Relaxed structures from a DFT study of these cases:
- a 2-atom Ni cluster on bare TiC(100)
- a single Ni adatom on bare TiC(100)
- a 3-atom Ni cluster on bare TiC(100)
- a 4-atom Ni cluster on bare TiC(100)
- a 5-atom Ni cluster on bare TiC(100)
- a 6-atom Ni cluster on bare TiC(100)

They can include metastable forms and reference structures, such as a clean host or a free molecule. Learned potentials proposed many of the starting structures, and made any amorphous part.

A slab (C52Ni3Ti52, net moment 2.5 μB), relaxed in r2SCAN+rVV10 with the first 52 atoms held:
107
Lattice="11.0156 0 0 0 11.0156 0 0 0 25" pbc="T T F"
C 0 0 2
Ti 2.118 0.424 2
C 4.237 0.847 2
Ti 6.355 1.271 2
C 8.474 1.695 2
Ti 10.592 2.118 2
C 1.695 2.542 2
Ti 3.813 2.966 2
C 5.932 3.389 2
Ti 8.05 3.813 2
C 10.168 4.237 2
Ti 1.271 4.66 2
C 3.389 5.084 2
Ti 5.508 5.508 2
C 7.626 5.932 2
Ti 9.745 6.355 2
C 0.847 6.779 2
Ti 2.966 7.202 2
C 5.084 7.626 2
Ti 7.202 8.05 2
C 9.321 8.474 2
Ti 0.424 8.897 2
C 2.542 9.321 2
Ti 4.66 9.745 2
C 6.779 10.168 2
Ti 8.897 10.592 2
Ti 0 0 4.16
C 2.118 0.424 4.16
Ti 4.237 0.847 4.16
C 6.355 1.271 4.16
Ti 8.474 1.695 4.16
C 10.592 2.118 4.16
Ti 1.695 2.542 4.16
C 3.813 2.966 4.16
Ti 5.932 3.389 4.16
C 8.05 3.813 4.16
Ti 10.168 4.237 4.16
C 1.271 4.66 4.16
Ti 3.389 5.084 4.16
C 5.508 5.508 4.16
Ti 7.626 5.932 4.16
C 9.745 6.355 4.16
Ti 0.847 6.779 4.16
C 2.966 7.202 4.16
Ti 5.084 7.626 4.16
C 7.202 8.05 4.16
Ti 9.321 8.474 4.16
C 0.424 8.897 4.16
Ti 2.542 9.321 4.16
C 4.66 9.745 4.16
Ti 6.779 10.168 4.16
C 8.897 10.592 4.16
Ti 2.122 0.422 6.292
C 4.237 0.848 6.323
Ti 6.357 1.272 6.3
C 8.469 1.696 6.331
Ti 10.594 2.108 6.286
C 1.7 2.546 6.332
Ti 3.81 2.967 6.301
C 5.935 3.392 6.337
Ti 8.043 3.811 6.293
C 10.168 4.235 6.269
Ti 1.278 4.662 6.292
C 3.385 5.084 6.336
Ti 5.509 5.509 6.298
C 7.623 5.928 6.33
Ti 9.744 6.357 6.293
C 0.85 6.776 6.329
Ti 2.965 7.204 6.297
C 5.084 7.628 6.322
Ti 7.2 8.053 6.292
C 9.32 8.476 6.321
Ti 0.424 8.901 6.291
C 2.543 9.323 6.32
Ti 4.661 9.746 6.292
C 6.779 10.168 6.321
Ti 8.896 10.588 6.291
C 0.002 11.009 6.315
Ti 10.174 4.208 8.303
Ti 4.24 0.844 8.399
Ti 8.478 1.667 8.415
Ti 1.7 2.515 8.417
Ti 5.912 3.385 8.417
Ti 3.406 5.095 8.416
Ti 7.613 5.965 8.411
Ti 0.848 6.815 8.408
Ti 5.08 7.635 8.398
Ti 9.32 8.478 8.398
Ti 2.546 9.327 8.398
Ti 6.776 10.168 8.4
Ti 0.002 11.01 8.39
C 2.121 0.426 8.505
C 6.351 1.266 8.506
C 10.599 2.085 8.461
C 3.821 2.964 8.512
C 5.498 5.517 8.509
C 9.74 6.378 8.505
C 2.969 7.215 8.504
C 7.198 8.055 8.504
C 0.427 8.9 8.502
C 4.66 9.748 8.504
C 8.894 10.594 8.506
C 8.04 3.818 8.603
C 1.278 4.669 8.603
Ni 8.925 4.2 10.277
Ni 0.313 4.687 10.276
Ni 10.227 3.948 12.091

A slab (C52Ni3Ti52, net moment 2.4 μB), relaxed in r2SCAN+rVV10 with the first 52 atoms held:
107
Lattice="11.0156 0 0 0 11.0156 0 0 0 25" pbc="T T F"
C 0 0 2
Ti 2.118 0.424 2
C 4.237 0.847 2
Ti 6.355 1.271 2
C 8.474 1.695 2
Ti 10.592 2.118 2
C 1.695 2.542 2
Ti 3.813 2.966 2
C 5.932 3.389 2
Ti 8.05 3.813 2
C 10.168 4.237 2
Ti 1.271 4.66 2
C 3.389 5.084 2
Ti 5.508 5.508 2
C 7.626 5.932 2
Ti 9.745 6.355 2
C 0.847 6.779 2
Ti 2.966 7.202 2
C 5.084 7.626 2
Ti 7.202 8.05 2
C 9.321 8.474 2
Ti 0.424 8.897 2
C 2.542 9.321 2
Ti 4.66 9.745 2
C 6.779 10.168 2
Ti 8.897 10.592 2
Ti 0 0 4.16
C 2.118 0.424 4.16
Ti 4.237 0.847 4.16
C 6.355 1.271 4.16
Ti 8.474 1.695 4.16
C 10.592 2.118 4.16
Ti 1.695 2.542 4.16
C 3.813 2.966 4.16
Ti 5.932 3.389 4.16
C 8.05 3.813 4.16
Ti 10.168 4.237 4.16
C 1.271 4.66 4.16
Ti 3.389 5.084 4.16
C 5.508 5.508 4.16
Ti 7.626 5.932 4.16
C 9.745 6.355 4.16
Ti 0.847 6.779 4.16
C 2.966 7.202 4.16
Ti 5.084 7.626 4.16
C 7.202 8.05 4.16
Ti 9.321 8.474 4.16
C 0.424 8.897 4.16
Ti 2.542 9.321 4.16
C 4.66 9.745 4.16
Ti 6.779 10.168 4.16
C 8.897 10.592 4.16
C 0.004 0.002 6.33
Ti 2.122 0.427 6.293
C 4.234 0.85 6.316
Ti 6.351 1.276 6.29
C 8.472 1.7 6.321
Ti 10.595 2.124 6.29
C 1.697 2.546 6.315
Ti 3.813 2.967 6.29
C 5.93 3.388 6.315
Ti 8.048 3.812 6.286
C 10.17 4.233 6.313
Ti 1.275 4.657 6.288
C 3.391 5.083 6.315
Ti 5.506 5.506 6.294
C 7.624 5.929 6.326
Ti 9.746 6.348 6.29
C 0.852 6.778 6.326
Ti 2.965 7.201 6.295
C 5.085 7.625 6.329
Ti 7.199 8.05 6.311
C 9.322 8.47 6.308
Ti 0.425 8.898 6.309
C 2.542 9.321 6.33
Ti 4.658 9.745 6.293
C 6.773 10.167 6.332
Ti 8.898 10.589 6.318
Ti 0.043 0.058 8.41
Ti 4.228 0.862 8.393
Ti 8.465 1.736 8.39
Ti 1.704 2.555 8.393
Ti 5.92 3.388 8.393
Ti 10.175 4.233 8.389
Ti 3.394 5.075 8.392
Ti 7.622 5.883 8.397
Ti 0.867 6.733 8.398
Ti 5.054 7.609 8.404
Ti 9.336 8.406 8.394
Ti 2.571 9.326 8.405
Ti 6.72 10.204 8.411
C 2.123 0.438 8.499
C 6.338 1.278 8.502
C 10.604 2.129 8.501
C 3.812 2.969 8.5
C 8.047 3.813 8.5
C 1.277 4.66 8.499
C 5.502 5.495 8.503
C 9.753 6.325 8.486
C 2.977 7.194 8.505
C 7.174 8.026 8.547
C 0.458 8.887 8.549
C 4.649 9.754 8.503
C 8.884 10.655 8.489
Ni 7.737 8.351 10.265
Ni 10.828 8.967 10.271
Ni 8.962 10.27 10.26

A slab (C52Ni3Ti52, net moment 2.6 μB), relaxed in r2SCAN+rVV10 with the first 52 atoms held:
107
Lattice="11.0156 0 0 0 11.0156 0 0 0 25" pbc="T T F"
C 0 0 2
Ti 2.118 0.424 2
C 4.237 0.847 2
Ti 6.355 1.271 2
C 8.474 1.695 2
Ti 10.592 2.118 2
C 1.695 2.542 2
Ti 3.813 2.966 2
C 5.932 3.389 2
Ti 8.05 3.813 2
C 10.168 4.237 2
Ti 1.271 4.66 2
C 3.389 5.084 2
Ti 5.508 5.508 2
C 7.626 5.932 2
Ti 9.745 6.355 2
C 0.847 6.779 2
Ti 2.966 7.202 2
C 5.084 7.626 2
Ti 7.202 8.05 2
C 9.321 8.474 2
Ti 0.424 8.897 2
C 2.542 9.321 2
Ti 4.66 9.745 2
C 6.779 10.168 2
Ti 8.897 10.592 2
Ti 0 0 4.16
C 2.118 0.424 4.16
Ti 4.237 0.847 4.16
C 6.355 1.271 4.16
Ti 8.474 1.695 4.16
C 10.592 2.118 4.16
Ti 1.695 2.542 4.16
C 3.813 2.966 4.16
Ti 5.932 3.389 4.16
C 8.05 3.813 4.16
Ti 10.168 4.237 4.16
C 1.271 4.66 4.16
Ti 3.389 5.084 4.16
C 5.508 5.508 4.16
Ti 7.626 5.932 4.16
C 9.745 6.355 4.16
Ti 0.847 6.779 4.16
C 2.966 7.202 4.16
Ti 5.084 7.626 4.16
C 7.202 8.05 4.16
Ti 9.321 8.474 4.16
C 0.424 8.897 4.16
Ti 2.542 9.321 4.16
C 4.66 9.745 4.16
Ti 6.779 10.168 4.16
C 8.897 10.592 4.16
Ti 2.122 0.422 6.293
C 4.237 0.848 6.321
Ti 6.357 1.272 6.302
C 8.468 1.696 6.33
Ti 10.594 2.108 6.287
C 1.7 2.546 6.331
Ti 3.81 2.967 6.302
C 5.935 3.391 6.336
Ti 8.043 3.811 6.293
C 10.168 4.235 6.268
Ti 1.278 4.662 6.293
C 3.385 5.084 6.335
Ti 5.509 5.509 6.3
C 7.623 5.928 6.33
Ti 9.744 6.357 6.294
C 0.85 6.776 6.328
Ti 2.965 7.204 6.299
C 5.084 7.628 6.319
Ti 7.2 8.053 6.294
C 9.319 8.476 6.319
Ti 0.424 8.901 6.292
C 2.543 9.323 6.319
Ti 4.66 9.746 6.293
C 6.778 10.168 6.32
Ti 8.895 10.588 6.293
C 0.002 11.009 6.314
Ti 10.174 4.206 8.303
Ti 4.24 0.844 8.398
Ti 8.478 1.667 8.416
Ti 1.7 2.516 8.418
Ti 5.912 3.385 8.417
Ti 3.406 5.095 8.417
Ti 7.612 5.965 8.411
Ti 0.848 6.815 8.407
Ti 5.08 7.635 8.397
Ti 9.319 8.478 8.398
Ti 2.546 9.327 8.398
Ti 6.775 10.167 8.399
Ti 0.002 11.01 8.389
C 2.121 0.426 8.505
C 6.351 1.265 8.507
C 10.599 2.085 8.46
C 3.821 2.963 8.511
C 5.497 5.517 8.508
C 9.74 6.377 8.505
C 2.969 7.215 8.505
C 7.198 8.055 8.504
C 0.427 8.9 8.501
C 4.66 9.747 8.503
C 8.894 10.594 8.505
C 8.04 3.818 8.602
C 1.277 4.67 8.601
Ni 8.926 4.202 10.277
Ni 0.311 4.686 10.277
Ni 10.23 3.933 12.085

A slab (C52Ni3Ti52, net moment 1.4 μB), relaxed in r2SCAN+rVV10 with the first 52 atoms held:
107
Lattice="11.0156 0 0 0 11.0156 0 0 0 25" pbc="T T F"
C 0 0 2
Ti 2.118 0.424 2
C 4.237 0.847 2
Ti 6.355 1.271 2
C 8.474 1.695 2
Ti 10.592 2.118 2
C 1.695 2.542 2
Ti 3.813 2.966 2
C 5.932 3.389 2
Ti 8.05 3.813 2
C 10.168 4.237 2
Ti 1.271 4.66 2
C 3.389 5.084 2
Ti 5.508 5.508 2
C 7.626 5.932 2
Ti 9.745 6.355 2
C 0.847 6.779 2
Ti 2.966 7.202 2
C 5.084 7.626 2
Ti 7.202 8.05 2
C 9.321 8.474 2
Ti 0.424 8.897 2
C 2.542 9.321 2
Ti 4.66 9.745 2
C 6.779 10.168 2
Ti 8.897 10.592 2
Ti 0 0 4.16
C 2.118 0.424 4.16
Ti 4.237 0.847 4.16
C 6.355 1.271 4.16
Ti 8.474 1.695 4.16
C 10.592 2.118 4.16
Ti 1.695 2.542 4.16
C 3.813 2.966 4.16
Ti 5.932 3.389 4.16
C 8.05 3.813 4.16
Ti 10.168 4.237 4.16
C 1.271 4.66 4.16
Ti 3.389 5.084 4.16
C 5.508 5.508 4.16
Ti 7.626 5.932 4.16
C 9.745 6.355 4.16
Ti 0.847 6.779 4.16
C 2.966 7.202 4.16
Ti 5.084 7.626 4.16
C 7.202 8.05 4.16
Ti 9.321 8.474 4.16
C 0.424 8.897 4.16
Ti 2.542 9.321 4.16
C 4.66 9.745 4.16
Ti 6.779 10.168 4.16
C 8.897 10.592 4.16
C 11.006 0.009 6.325
Ti 2.1 0.439 6.315
C 4.224 0.851 6.341
Ti 6.338 1.264 6.286
C 8.479 1.689 6.327
Ti 10.592 2.118 6.255
C 1.689 2.547 6.327
Ti 3.831 2.973 6.286
C 5.944 3.386 6.341
Ti 8.069 3.798 6.316
C 10.178 4.228 6.325
Ti 1.288 4.678 6.28
C 3.402 5.095 6.314
Ti 5.523 5.504 6.301
C 7.634 5.918 6.337
Ti 9.742 6.364 6.28
C 0.854 6.791 6.309
Ti 2.974 7.212 6.286
C 5.084 7.626 6.318
Ti 7.194 8.041 6.286
C 9.314 8.462 6.309
Ti 0.426 8.888 6.28
C 2.535 9.334 6.337
Ti 4.645 9.748 6.301
C 6.766 10.157 6.314
Ti 8.881 10.574 6.28
Ti 4.239 0.849 8.422
Ti 8.378 1.579 8.389
Ti 1.791 2.658 8.389
Ti 5.929 3.388 8.422
Ti 10.243 4.36 8.384
Ti 3.417 5.125 8.387
Ti 7.629 5.939 8.419
Ti 0.87 6.807 8.383
Ti 5.084 7.626 8.395
Ti 9.298 8.446 8.383
Ti 2.539 9.314 8.419
Ti 6.751 10.128 8.387
Ti 10.941 10.893 8.384
C 6.337 1.242 8.508
C 3.831 2.995 8.507
C 1.31 4.712 8.473
C 5.527 5.506 8.505
C 9.769 6.36 8.495
C 2.972 7.225 8.506
C 7.196 8.027 8.506
C 0.399 8.892 8.495
C 4.641 9.746 8.505
C 8.857 10.54 8.473
C 2.058 0.466 8.661
C 8.11 3.769 8.661
C 10.591 2.117 8.953
Ni 0.857 1.268 10.078
Ni 9.314 2.972 10.078
Ni 10.611 2.147 11.776

A slab (C52Ni3Ti52), relaxed in RPBE with the first 52 atoms held:
107
Lattice="11.0156 0 0 0 11.0156 0 0 0 25" pbc="T T F"
C 0 0 2
Ti 2.118 0.424 2
C 4.237 0.847 2
Ti 6.355 1.271 2
C 8.474 1.695 2
Ti 10.592 2.118 2
C 1.695 2.542 2
Ti 3.813 2.966 2
C 5.932 3.389 2
Ti 8.05 3.813 2
C 10.168 4.237 2
Ti 1.271 4.66 2
C 3.389 5.084 2
Ti 5.508 5.508 2
C 7.626 5.932 2
Ti 9.745 6.355 2
C 0.847 6.779 2
Ti 2.966 7.202 2
C 5.084 7.626 2
Ti 7.202 8.05 2
C 9.321 8.474 2
Ti 0.424 8.897 2
C 2.542 9.321 2
Ti 4.66 9.745 2
C 6.779 10.168 2
Ti 8.897 10.592 2
Ti 0 0 4.16
C 2.118 0.424 4.16
Ti 4.237 0.847 4.16
C 6.355 1.271 4.16
Ti 8.474 1.695 4.16
C 10.592 2.118 4.16
Ti 1.695 2.542 4.16
C 3.813 2.966 4.16
Ti 5.932 3.389 4.16
C 8.05 3.813 4.16
Ti 10.168 4.237 4.16
C 1.271 4.66 4.16
Ti 3.389 5.084 4.16
C 5.508 5.508 4.16
Ti 7.626 5.932 4.16
C 9.745 6.355 4.16
Ti 0.847 6.779 4.16
C 2.966 7.202 4.16
Ti 5.084 7.626 4.16
C 7.202 8.05 4.16
Ti 9.321 8.474 4.16
C 0.424 8.897 4.16
Ti 2.542 9.321 4.16
C 4.66 9.745 4.16
Ti 6.779 10.168 4.16
C 8.897 10.592 4.16
C 0.002 0 6.341
Ti 2.119 0.421 6.312
C 4.235 0.844 6.341
Ti 6.354 1.268 6.316
Ti 10.595 2.114 6.317
C 1.698 2.539 6.342
Ti 3.81 2.962 6.317
Ti 8.049 3.817 6.346
Ti 1.273 4.658 6.317
Ti 5.506 5.507 6.341
C 7.625 5.936 6.348
Ti 9.748 6.355 6.342
Ti 2.966 7.204 6.318
Ti 7.202 8.056 6.318
Ti 0.425 8.899 6.317
C 2.541 9.322 6.341
Ti 4.657 9.747 6.311
C 6.777 10.171 6.341
Ti 8.899 10.594 6.311
C 8.475 1.691 6.352
C 5.929 3.387 6.357
C 10.174 4.236 6.359
C 3.388 5.083 6.356
C 0.848 6.78 6.355
C 5.08 7.629 6.353
C 9.322 8.478 6.353
Ti 0.014 0 8.444
Ti 4.226 0.832 8.443
Ti 8.483 1.648 8.449
Ti 1.706 2.523 8.442
Ti 2.537 9.33 8.442
Ti 6.771 10.171 8.441
Ti 5.888 3.324 8.471
Ti 10.232 4.192 8.473
Ti 3.356 5.078 8.457
Ti 7.612 5.998 8.472
Ti 0.881 6.799 8.456
Ti 5.061 7.674 8.452
Ti 9.326 8.524 8.451
C 2.119 0.419 8.57
C 6.344 1.256 8.571
C 10.61 2.107 8.573
C 3.808 2.948 8.572
C 8.061 3.767 8.565
C 1.285 4.651 8.574
C 5.478 5.525 8.583
C 9.764 6.385 8.583
C 2.953 7.212 8.577
C 7.194 8.079 8.561
C 0.43 8.911 8.576
C 4.654 9.746 8.569
C 8.9 10.594 8.569
Ni 7.993 4.111 10.329
Ni 5.918 5.335 10.337
Ni 9.432 6.042 10.338

A slab (C52Ni3Ti52, net moment 2.1 μB), relaxed in RPBE with the first 52 atoms held:
107
Lattice="11.0156 0 0 0 11.0156 0 0 0 25" pbc="T T F"
C 0 0 2
Ti 2.118 0.424 2
C 4.237 0.847 2
Ti 6.355 1.271 2
C 8.474 1.695 2
Ti 10.592 2.118 2
C 1.695 2.542 2
Ti 3.813 2.966 2
C 5.932 3.389 2
Ti 8.05 3.813 2
C 10.168 4.237 2
Ti 1.271 4.66 2
C 3.389 5.084 2
Ti 5.508 5.508 2
C 7.626 5.932 2
Ti 9.745 6.355 2
C 0.847 6.779 2
Ti 2.966 7.202 2
C 5.084 7.626 2
Ti 7.202 8.05 2
C 9.321 8.474 2
Ti 0.424 8.897 2
C 2.542 9.321 2
Ti 4.66 9.745 2
C 6.779 10.168 2
Ti 8.897 10.592 2
Ti 0 0 4.16
C 2.118 0.424 4.16
Ti 4.237 0.847 4.16
C 6.355 1.271 4.16
Ti 8.474 1.695 4.16
C 10.592 2.118 4.16
Ti 1.695 2.542 4.16
C 3.813 2.966 4.16
Ti 5.932 3.389 4.16
C 8.05 3.813 4.16
Ti 10.168 4.237 4.16
C 1.271 4.66 4.16
Ti 3.389 5.084 4.16
C 5.508 5.508 4.16
Ti 7.626 5.932 4.16
C 9.745 6.355 4.16
Ti 0.847 6.779 4.16
C 2.966 7.202 4.16
Ti 5.084 7.626 4.16
C 7.202 8.05 4.16
Ti 9.321 8.474 4.16
C 0.424 8.897 4.16
Ti 2.542 9.321 4.16
C 4.66 9.745 4.16
Ti 6.779 10.168 4.16
C 8.897 10.592 4.16
Ti 2.122 0.422 6.318
C 4.237 0.848 6.348
Ti 6.357 1.273 6.327
Ti 10.593 2.111 6.318
Ti 3.81 2.967 6.328
Ti 8.046 3.813 6.327
C 10.168 4.235 6.301
Ti 1.275 4.662 6.326
Ti 5.509 5.509 6.326
Ti 9.745 6.355 6.323
Ti 2.966 7.204 6.325
C 5.084 7.628 6.347
Ti 7.201 8.052 6.32
C 9.319 8.476 6.346
Ti 0.424 8.9 6.319
C 2.543 9.323 6.346
Ti 4.661 9.746 6.319
C 6.778 10.168 6.347
Ti 8.895 10.588 6.318
C 0.002 11.009 6.341
C 8.469 1.696 6.358
C 1.7 2.545 6.359
C 5.934 3.391 6.364
C 3.386 5.085 6.363
C 7.623 5.929 6.358
C 0.85 6.777 6.356
Ti 10.174 4.208 8.38
Ti 5.08 7.636 8.449
Ti 0.002 11.009 8.441
Ti 4.24 0.844 8.45
Ti 8.476 1.665 8.469
C 10.6 2.085 8.528
Ti 1.702 2.513 8.471
Ti 5.912 3.386 8.471
Ti 3.406 5.095 8.471
Ti 7.611 5.965 8.47
Ti 0.85 6.815 8.466
Ti 9.319 8.48 8.45
Ti 2.547 9.327 8.45
Ti 6.774 10.168 8.451
C 2.121 0.426 8.574
C 6.351 1.265 8.577
C 3.821 2.964 8.581
C 5.497 5.518 8.578
C 9.738 6.381 8.575
C 2.969 7.216 8.574
C 7.196 8.056 8.573
C 0.427 8.901 8.57
C 4.66 9.748 8.573
C 8.895 10.594 8.574
C 8.038 3.815 8.676
C 1.281 4.668 8.675
Ni 8.887 4.228 10.38
Ni 0.34 4.716 10.38
Ni 10.176 4.204 12.291

A slab (C52Ni4Ti52, net moment 2.4 μB), relaxed in r2SCAN+rVV10 with the first 52 atoms held:
108
Lattice="11.0156 0 0 0 11.0156 0 0 0 25" pbc="T T F"
C 0 0 2
Ti 2.118 0.424 2
C 4.237 0.847 2
Ti 6.355 1.271 2
C 8.474 1.695 2
Ti 10.592 2.118 2
C 1.695 2.542 2
Ti 3.813 2.966 2
C 5.932 3.389 2
Ti 8.05 3.813 2
C 10.168 4.237 2
Ti 1.271 4.66 2
C 3.389 5.084 2
Ti 5.508 5.508 2
C 7.626 5.932 2
Ti 9.745 6.355 2
C 0.847 6.779 2
Ti 2.966 7.202 2
C 5.084 7.626 2
Ti 7.202 8.05 2
C 9.321 8.474 2
Ti 0.424 8.897 2
C 2.542 9.321 2
Ti 4.66 9.745 2
C 6.779 10.168 2
Ti 8.897 10.592 2
Ti 0 0 4.16
C 2.118 0.424 4.16
Ti 4.237 0.847 4.16
C 6.355 1.271 4.16
Ti 8.474 1.695 4.16
C 10.592 2.118 4.16
Ti 1.695 2.542 4.16
C 3.813 2.966 4.16
Ti 5.932 3.389 4.16
C 8.05 3.813 4.16
Ti 10.168 4.237 4.16
C 1.271 4.66 4.16
Ti 3.389 5.084 4.16
C 5.508 5.508 4.16
Ti 7.626 5.932 4.16
C 9.745 6.355 4.16
Ti 0.847 6.779 4.16
C 2.966 7.202 4.16
Ti 5.084 7.626 4.16
C 7.202 8.05 4.16
Ti 9.321 8.474 4.16
C 0.424 8.897 4.16
Ti 2.542 9.321 4.16
C 4.66 9.745 4.16
Ti 6.779 10.168 4.16
C 8.897 10.592 4.16
C 11.012 0.002 6.314
Ti 2.114 0.429 6.287
C 4.235 0.849 6.326
Ti 6.356 1.275 6.287
C 8.476 1.698 6.314
Ti 10.592 2.118 6.286
C 1.692 2.539 6.315
Ti 3.812 2.961 6.287
C 5.933 3.388 6.326
Ti 8.054 3.808 6.287
C 10.171 4.234 6.314
Ti 1.266 4.656 6.286
C 3.386 5.078 6.331
Ti 5.51 5.5 6.304
C 7.632 5.929 6.331
Ti 9.749 6.354 6.287
C 0.845 6.777 6.326
Ti 2.958 7.2 6.304
C 5.084 7.626 6.298
Ti 7.211 8.052 6.304
C 9.323 8.475 6.326
Ti 0.419 8.898 6.287
C 2.536 9.324 6.331
Ti 4.658 9.752 6.304
C 6.781 10.174 6.331
Ti 8.902 10.597 6.287
Ti 11.006 0.015 8.389
Ti 4.224 0.879 8.401
Ti 8.489 1.705 8.389
Ti 1.68 2.532 8.389
Ti 5.944 3.358 8.401
Ti 10.178 4.222 8.389
Ti 3.344 5.018 8.398
Ti 7.692 5.886 8.398
Ti 0.816 6.767 8.401
Ti 5.084 7.626 8.352
Ti 9.353 8.486 8.401
Ti 2.476 9.366 8.398
Ti 6.824 10.234 8.398
C 2.103 0.428 8.505
C 6.365 1.283 8.508
C 10.592 2.118 8.506
C 3.803 2.953 8.507
C 8.065 3.808 8.505
C 1.266 4.645 8.505
C 5.517 5.465 8.534
C 9.757 6.345 8.507
C 2.923 7.192 8.534
C 7.245 8.06 8.534
C 0.411 8.907 8.507
C 4.65 9.788 8.533
C 8.902 10.607 8.506
Ni 5.403 6.025 10.263
Ni 3.484 7.308 10.263
Ni 6.684 7.945 10.264
Ni 4.765 9.228 10.263

A slab (C52Ni4Ti52, net moment 2.6 μB), relaxed in r2SCAN+rVV10 with the first 52 atoms held:
108
Lattice="11.0156 0 0 0 11.0156 0 0 0 25" pbc="T T F"
C 0 0 2
Ti 2.118 0.424 2
C 4.237 0.847 2
Ti 6.355 1.271 2
C 8.474 1.695 2
Ti 10.592 2.118 2
C 1.695 2.542 2
Ti 3.813 2.966 2
C 5.932 3.389 2
Ti 8.05 3.813 2
C 10.168 4.237 2
Ti 1.271 4.66 2
C 3.389 5.084 2
Ti 5.508 5.508 2
C 7.626 5.932 2
Ti 9.745 6.355 2
C 0.847 6.779 2
Ti 2.966 7.202 2
C 5.084 7.626 2
Ti 7.202 8.05 2
C 9.321 8.474 2
Ti 0.424 8.897 2
C 2.542 9.321 2
Ti 4.66 9.745 2
C 6.779 10.168 2
Ti 8.897 10.592 2
Ti 0 0 4.16
C 2.118 0.424 4.16
Ti 4.237 0.847 4.16
C 6.355 1.271 4.16
Ti 8.474 1.695 4.16
C 10.592 2.118 4.16
Ti 1.695 2.542 4.16
C 3.813 2.966 4.16
Ti 5.932 3.389 4.16
C 8.05 3.813 4.16
Ti 10.168 4.237 4.16
C 1.271 4.66 4.16
Ti 3.389 5.084 4.16
C 5.508 5.508 4.16
Ti 7.626 5.932 4.16
C 9.745 6.355 4.16
Ti 0.847 6.779 4.16
C 2.966 7.202 4.16
Ti 5.084 7.626 4.16
C 7.202 8.05 4.16
Ti 9.321 8.474 4.16
C 0.424 8.897 4.16
Ti 2.542 9.321 4.16
C 4.66 9.745 4.16
Ti 6.779 10.168 4.16
C 8.897 10.592 4.16
C 11.012 0.003 6.314
Ti 2.114 0.429 6.288
C 4.236 0.849 6.325
Ti 6.357 1.275 6.288
C 8.476 1.699 6.314
Ti 10.592 2.118 6.286
C 1.692 2.538 6.314
Ti 3.812 2.961 6.288
C 5.933 3.388 6.325
Ti 8.055 3.808 6.288
C 10.172 4.234 6.314
Ti 1.266 4.655 6.288
C 3.387 5.078 6.331
Ti 5.51 5.5 6.304
C 7.632 5.929 6.331
Ti 9.749 6.354 6.288
C 0.846 6.777 6.325
Ti 2.958 7.2 6.304
C 5.084 7.626 6.298
Ti 7.211 8.052 6.304
C 9.322 8.475 6.325
Ti 0.419 8.899 6.288
C 2.536 9.323 6.331
Ti 4.659 9.753 6.304
C 6.782 10.174 6.331
Ti 8.902 10.597 6.288
Ti 11.005 0.015 8.391
Ti 4.224 0.879 8.402
Ti 8.489 1.706 8.391
Ti 1.68 2.531 8.391
Ti 5.944 3.358 8.402
Ti 10.179 4.222 8.391
Ti 3.344 5.017 8.4
Ti 7.694 5.886 8.4
Ti 0.816 6.766 8.402
Ti 5.084 7.626 8.358
Ti 9.353 8.486 8.402
Ti 2.475 9.367 8.4
Ti 6.824 10.236 8.4
C 2.102 0.428 8.501
C 6.366 1.284 8.504
C 10.592 2.118 8.498
C 3.802 2.953 8.504
C 8.066 3.809 8.501
C 1.267 4.644 8.501
C 5.518 5.465 8.534
C 9.757 6.345 8.504
C 2.923 7.192 8.534
C 7.246 8.06 8.534
C 0.411 8.908 8.504
C 4.65 9.788 8.534
C 8.901 10.608 8.501
Ni 5.404 6.022 10.271
Ni 3.48 7.306 10.271
Ni 6.688 7.946 10.271
Ni 4.764 9.231 10.271
